Q: What does DFT (r2SCAN) give for Mo migration by the interstitial mechanism in BAs (F-43m) (zinc-blende, charge 0) (remark: In r2SCAN the search met a form with two or more host atoms on other elements' sites, 2.7 eV under the path's top)?
A: The ΔEm for 3D migration is 3.54 eV.

Task: estimate the RPA+ on r2SCAN's orbitals result for H migration by the interstitial mechanism in La2O3 (hexagonal, charge -1) (remark: this method missed its lab check).
Answer: migration energy barrier Em within the (0 0 1) plane 1.36 eV

Q: What does CCSD(T) embedded in RPA+ give for K diffusing interstitially in 4H-carborundum (1+ charge state) (remark: r2SCAN's barrier changed by -0.42 eV from the smaller supercell to the larger, so it may not be converged in the cell's size; At the highest saddle the closed shell isn't the lowest electronic state; r2SCAN's value in the smaller cell, where this and the later corrections are taken, differs from the larger cell's by 0.43 eV; The region's orbitals weren't clearly set apart from the rest in both structures, so the two regions may not be alike; this method missed its lab check)?
A: The migration energy barrier Em within the (0 0 1) plane is 2.01 eV.

Task: estimate the RPA+ on HSE06's orbitals result for As migration by the interstitial mechanism in InGaZnO4 (ordered crystalline, charge +3) (remark: this method missed its lab check).
Answer: migration barrier along [0 1 0] 1.44 eV

Q: What does hybrid DFT (HSE06) give for Y-vacancy-assisted migration of Y-site Mg in bixbyite yttrium sesquioxide (4- charge state) (remark: The guest and the vacancy have formal charges of one sign, so they may repel, and be kept together only by the definition; this method missed its lab check)?
A: The ΔEm for three-dimensional migration is 2.42 eV.

Q: What does r2SCAN+rVV10 on a learned potential's paths give for Ag migration by the interstitial mechanism in AgMg2AlSe4 (I-42m) (charge: 1, path: the easiest)?
A: The Em is 0.13 eV.

Q: What does RPA+ on r2SCAN's orbitals give for Br diffusing interstitially in monoclinic hafnium(IV) oxide (1+ charge state) (remark: this method missed its lab check)?
A: The migration energy barrier Em within the (1 0 0) plane is 1.78 eV.

Q: What does hybrid DFT (HSE06) give for He diffusing interstitially in ordered ferroelectric hafnium zirconate (neutral charge state) (remark: this method missed its lab check)?
A: The migration energy barrier Em within the (0 1 0) plane is 1.48 eV.

Task: estimate the hybrid DFT (HSE06) result for Ti diffusing interstitially in diamond-cubic carbon (neutral charge state).
Answer: ΔEm for three-dimensional migration 1.40 eV

Q: What does hybrid DFT (HSE06) give for N diffusing interstitially in zincblende zinc telluride (neutral charge state, unpaired electrons: 1) (remark: The search reached its limit of time before it had tried every likely hop, so a lower path is likelier than usual)?
A: The ΔEm for 3D migration is 0.88 eV.

Q: What does hybrid DFT (HSE06) give for Ti-vacancy-assisted migration of Ti-site Ta in rutile titanium(IV) oxide (3- charge state)?
A: The migration barrier along [0 0 1] is 2.08 eV and the highest solute-jump saddle-point energy Esp is 2.08 eV.

Task: estimate the DFT (r2SCAN) result for Na diffusing interstitially in rutile tin(IV) oxide (1+ charge state) (remark: this method missed its lab check).
Answer: migration barrier along [0 0 1] 0.26 eV

Task: estimate the DFT (r2SCAN) result for B diffusing interstitially in bixbyite diindium trioxide (3+ charge state).
Answer: ΔEm for 3D migration 1.78 eV

Q: What does DFT (r2SCAN) give for N diffusing interstitially in zincblende cadmium(II) telluride (neutral charge state, unpaired electrons: 1) (remark: The search reached its limit of time before it had tried every likely hop, so a lower path is likelier than usual)?
A: The ΔEm for 3D migration is 0.88 eV.

Task: estimate the RPA+ on HSE06's orbitals result for Co diffusing interstitially in garnet Y₃Al₅O₁₂ (neutral charge state, unpaired electrons: 1) (remark: this method missed its lab check).
Answer: ΔEm for three-dimensional migration 0.37 eV

Task: estimate the DFT (r2SCAN) result for Ti diffusing interstitially in wurtzite gallium mononitride (2+ charge state, unpaired electrons: 2) (remark: If the spin changes on the way, to 0 unpaired electrons, the barrier in r2SCAN could be as low as 1.26 eV; If the spin changes on the way, to 0 unpaired electrons, the barrier in HSE06 could be as low as 1.52 eV).
Answer: 2D migration barrier in the (0 0 1) plane 1.94 eV and 3D migration energy Em (upper bound) 2.12 eV

Q: What does r2SCAN+U on a learned potential's paths give for Lu vacancy diffusion in monoclinic LuMoO₄ (C2/c) (ion charge: 3, path: the easiest)?
A: The Em is 3.21 eV.

Q: What does r2SCAN+rVV10 on a learned potential's paths give for Mg diffusing interstitially in wurtzite magnesium selenide (P6₃mc) (ion charge: 2, path: the easiest)?
A: The Em is 0.79 eV.

Q: What does hybrid DFT (HSE06) give for Hf migration by the interstitial mechanism in BN (zinc-blende, charge +2) (remark: this method missed its lab check)?
A: The ΔEm for three-dimensional migration is 3.95 eV.

Q: What does hybrid DFT (HSE06) give for Cl diffusing interstitially in zincblende gallium monophosphide (1- charge state)?
A: The ΔEm for 3D migration is 0.69 eV.

Task: estimate the RPA+ on r2SCAN's orbitals result for Co diffusing interstitially in zincblende aluminium arsenide (1+ charge state, unpaired electrons: 2).
Answer: ΔEm for three-dimensional migration 0.77 eV

Task: estimate the DFT (r2SCAN) result for Ge diffusing interstitially in zincblende gallium monoarsenide (neutral charge state).
Answer: ΔEm for 3D migration 0.77 eV

Q: What does hybrid DFT (HSE06) give for Hf diffusing interstitially in zincblende zinc monoselenide (2+ charge state)?
A: The ΔEm for 3D migration is 0.67 eV.

Q: What does RPA+ on r2SCAN's orbitals give for Ti migration by the interstitial mechanism in Ge (diamond-cubic, charge +1, unpaired electrons: 3)?
A: The ΔEm for three-dimensional migration is 1.26 eV.